{"compound": "amorphous InGaZnO4 (a-InGaZnO4)", "system": "O atom (bonded to 1 In, 1 Ga and 1 Zn; 3.94 Å from the defect) at interstitial H (charge +1; as a hydroxyl; nearest metals Ga at 2.4 Å, Ga at 2.5 Å, In at 2.5 Å, In at 2.6 Å and Zn at 3.3 Å)", "method": "DFT (r2SCAN)", "remark": "not checked against measurements; a learned potential made the glass; without the cell's charged background, about 0.2 eV higher per unit of positive charge; with the core hole its sign may differ", "initial-state O 1s binding energy relative to the average for oxygen in the defect-free film [eV]": -0.01, "O 1s binding energy shift without final-state effects, relative to the same atom in the absence of the defect [eV]": 0.21}